Simulation summary

SrHOCl (11-20) surface in P63mc, 8.2 Å thick film / r2SCAN+D4 (remark: doubtful: it includes the strain energy of another functional's geometry) / surface energy γ: 0.5 J/m^2
Ta2Co6B in Fm-3m, (111) surface, 16.9 Å film / MACE-MPA-0 (machine-learned potential) / surface energy γ: 2.4 J/m^2
Nb6WPt (100) surface in I4/mmm, 9.2 Å thick film / PET-OMAD-S (machine-learned potential) / surface energy γ: 2.3 J/m^2
TiMoSi4 (001) surface in C2/m, 7.1 Å thick film / r2SCAN+SOC (remark: doubtful: it includes the strain energy of another functional's geometry) / surface energy γ: 1.3 J/m^2
TaNbMnB4 (010) surface in Imm2, 8.0 Å thick film / GGA-PBEsol / surface energy γ: 3.9 J/m^2
Zr2VN2 (001) surface in C2/m, 11.0 Å thick film / r2SCAN+SOC / surface energy γ: 2.4 J/m^2
TaNb2Mo5 (100) surface in I4/mmm, 9.0 Å thick film / PET-MAD-S 1.6 (machine-learned potential) / surface energy γ: 2.8 J/m^2
Fe2CoNi3 (010) surface in Cmmm, 5.2 Å thick film / EAM (force field) / surface energy γ: 1.8 J/m^2
Sr2AsCl (11-20) surface in R-3m, 11.1 Å thick film / GGA-PBEsol / surface energy γ: 0.7 J/m^2
Hf2PdCu (110) surface in P4/mmm, 9.2 Å thick film / r²SCAN / surface energy γ: 1.8 J/m^2
ordered ScSe0.5S0.5 (11-20) surface in R3m, 9.1 Å thick film / r2SCAN+rVV10 / surface energy γ: 1.4 J/m^2
CoCu6 (10-11) surface in R-3m, 10.8 Å thick film / PET-OMat-S (machine-learned potential) / surface energy γ: 1.7 J/m^2
ZrAuAl2 (010) surface in Cmcm, 15.3 Å thick film / GGA-PBEsol / surface energy γ: 1.8 J/m^2
LaGa3 (001) surface in C2/m, 13.9 Å thick film / GGA-PBEsol / surface energy γ: 1.1 J/m^2
Au6In2Sn in C2/m, (010) surface, 8.0 Å film / HISS (remark: doubtful: it includes the strain energy of another functional's geometry) / surface energy γ: 0.3 J/m^2
Hf2Ta2NbC5 (110) surface in I4/mmm, 9.0 Å thick film / SevenNet-l3i5 (machine-learned potential) / surface energy γ: 1.7 J/m^2